First-principles data

Crystal, Space group, Case, Functional, Result, experimental value
NiAgCuAl, Pmmm, -, DFT-r2SCAN, density 8.124 g/cm^3; mean nearest-neighbour (NN) spacing 2.587 Å; a-axis lattice constant 3.535 Å; b-axis lattice constant 3.779 Å; c lattice constant 3.933 Å; average Ni-site bond length (12 nearest neighbors) 2.653 Å, -
Ta-Co-Pt-Al compound TaCoPtAl5, Pmm2, -, DFT-r2SCAN, density 8.210 g/cm^3; mean nearest-neighbour (NN) spacing 2.596 Å; a-axis lattice constant 3.681 Å; b-axis lattice constant 3.779 Å; c lattice constant 8.286 Å; average Pt-site bond length (12 nearest neighbors) 2.740 Å, -
silver indium gallium sulfide Ag2InGaS4, P-3m1, -, DFT-r2SCAN, density 4.950 g/cm^3; mean nearest-neighbour (NN) spacing 2.395 Å; a-axis lattice constant 3.716 Å; c lattice constant 14.82 Å; average S-site bond length (4 nearest neighbors) 2.492 Å, -
CoNi2In, I-4m2, -, DFT-r2SCAN, density 9.378 g/cm^3; mean nearest-neighbour (NN) spacing 2.619 Å; a-axis lattice constant 3.704 Å; c lattice constant 7.513 Å; average Co-site bond length (12 nearest neighbors) 2.632 Å, -
tantalum tungsten molybdenum sulfide TaWMo2S8, P3m1, -, r²SCAN+D3(BJ), density 6.157 g/cm^3; mean nearest-neighbour (NN) spacing 2.417 Å; a-axis lattice constant 3.208 Å; c lattice constant 24.61 Å; average Mo-site bond length (6 nearest neighbors) 2.409 Å, -
Cs2NaAgF6, Fm-3m, -, DFT-PBEsol, density 4.920 g/cm^3; mean nearest-neighbour (NN) spacing 2.325 Å; a-axis lattice constant 8.834 Å; average Na-site bond length (6 nearest neighbors) 2.320 Å, -
Cs4Ag2AsBi, Amm2, -, DFT-HSE06, density 5.141 g/cm^3; mean nearest-neighbour (NN) spacing 3.203 Å; a-axis lattice constant 6.862 Å; b-axis lattice constant 11.55 Å; c lattice constant 8.402 Å; average Bi-site bond length (2 nearest neighbors) 2.794 Å, -
hexagonal Gd2O3, P-3m1, -, DFT-PBEsol, density 8.677 g/cm^3; mean nearest-neighbour (NN) spacing 2.299 Å; a-axis lattice constant 3.705 Å; c lattice constant 5.835 Å; minimum nearest-neighbour distance for Gd 2.229 Å, Gd2O3 (Ia-3): density 7.61 g/cm³
Ta-Ir compound Ta4Ir, I4/m, -, DFT-r2SCAN, density 17.79 g/cm^3; mean nearest-neighbour (NN) spacing 2.798 Å; a-axis lattice constant 7.175 Å; c lattice constant 3.321 Å; average Ir-site bond length (14 nearest neighbors) 2.994 Å, -
fluorite-type AuIn2, -, (110) in-plane biaxial strain of +1.5%, DFT-r2SCAN, density 9.835 g/cm^3; mean nearest-neighbour (NN) spacing 2.848 Å; shortest In nearest-neighbour distance 2.848 Å; maximum first-shell In–neighbour separation r_max 2.874 Å; strain perpendicular to the (110) plane -1.622 %, unstrained AuIn2 (Fm-3m): density 10.3 g/cm³
ZnHg3STe3, R3m, -, DFT-r2SCAN, density 7.164 g/cm^3; mean nearest-neighbour (NN) spacing 2.669 Å; a-axis lattice constant 4.457 Å; c lattice constant 43.74 Å; average Zn-site bond length (4 nearest neighbors) 2.682 Å, -
lead zinc oxide PbZn2O3, Immm, -, DFT-HSE06, density 8.455 g/cm^3; mean nearest-neighbour (NN) spacing 2.127 Å; a-axis lattice constant 3.373 Å; b-axis lattice constant 4.260 Å; c lattice constant 10.55 Å; average Pb-site bond length (8 nearest neighbors) 2.720 Å, -